1. F-transfer step from adsorbed CFCO to the Cu(111) surface, CFCO* → CCO* + F*: rev-vdW-DF2 (remark: this method missed its lab check) activation barrier from the adsorbed reactant 0.33 eV
2. splitting of cyclo[CH(O)CH2CH2CHCHCH] into cyclohexa-1,3-diene and atomic oxygen on ruthenium (10-15) (all species adsorbed), chd: 1,3-cyclohexadiene: rev-vdW-DF2 (remark: this method missed its lab check) activation barrier from the adsorbed reactant 0.34 eV
3. CH3OH(a) → CH2OH(a) + H(a) step on the C49-TiSi2(021) slab terminated by Si (bulk cell with a < c < b): rev-vdW-DF2 (remark: this method missed its lab check) activation barrier from the adsorbed reactant 1.24 eV, energy of the transition state relative to the gas-phase reactant 0.74 eV
4. reaction RhO(MeCp)* → RhO* + (MeCp)* on Rh(111): r2SCAN+rVV10//rev-vdW-DF2 (remark: the same calculation in rev-vdW-DF2 missed its lab check; close to its periodic image, so may depend on the cell's size; DFT didn't follow the whole path; the slab's lower magnetic state isn't used) activation barrier from the adsorbed reactant 0.64 eV
5. N2H4* dissociation to NH2NH* + H* on Br/Mo(110) with 3.6 Br atoms/nm², 1.12 nm² cell: optB88-vdW//rev-vdW-DF2 (remark: the same calculation in rev-vdW-DF2 missed its lab check on clean surfaces' barriers) activation barrier from the adsorbed reactant 0.67 eV, reverse activation barrier from the separately adsorbed products 1.66 eV, energy of the transition state less that on the clean surface, both relative to the gas 0.01 eV
6. reaction Al(hfac)I* → AlI* + hfac* on Al-terminated θ-CuAl2(001), hfac: hexafluoroacetylacetonate: r2SCAN+rVV10//rev-vdW-DF2 (remark: the same calculation in rev-vdW-DF2 missed its lab check; the saddle has no imaginary mode on a rigid slab) activation barrier from the adsorbed reactant 0.77 eV
7. the reaction SiF2* → SiF* + F* on Ir(111): optB88-vdW//rev-vdW-DF2 (remark: the same calculation in rev-vdW-DF2 missed its lab check) activation barrier from the adsorbed reactant 1.33 eV, energy of the transition state relative to the gas-phase reactant -1.79 eV
8. loss of one H atom from adsorbed CH3C(CH)NH2 to the Al/Ni-terminated NiAl(110) surface, leaving CH3C(CH)NH* and H*: optB88-vdW//rev-vdW-DF2 (remark: the same calculation in rev-vdW-DF2 missed its lab check) activation barrier from the adsorbed reactant 0.57 eV